First-principles data

formula & symmetry & system & functional & calculated band-gap energy [eV] \\
\hline
orthorhombic BiCdCaK$_2$Sb & I2$_1$2$_1$2$_1$ & - & DFT (LDA) & 0.31 \\
tetragonal AlTi$_2$NbB & P4/mmm & - & hybrid DFT (HSE06) & 0.00 \\
trigonal IrLiRb$_2$Br$_6$ & P$\bar{3}$m1 & -1.2% biaxial strain parallel to (11$\bar{2}$0) & RS-DDH & 4.13 \\
MgNb2O2F8 & C2/m & - & rVV10 & 4.40 \\
tetragonal InV$_2$ & I4/mmm & uniaxial strain ε = +3% along [001] & optB88-vdW & 0.00 \\
GaAl2BP4 & Pm & - & MVS & 1.41 \\
trigonal SnC (tin monocarbide) & P3m1 & (0001) biaxial strain, ε$_∥$ = +2.4%, ε$_⊥$ = 0 & PBEsol0 & 1.87 \\
TiTaRuAl & Pmmm & - & HISS & 0.00 \\